Calculated properties

Within LDA, Au2Cu2Al3InTe8 (C2) (remark: doubtful: it includes the strain energy of another functional's geometry) is found to have an energy of mixing ΔE_mix (reference states: AuCuIn2Te4 and AuCuAl2Te4, both in space group I-4) of 5.434 meV atom⁻¹.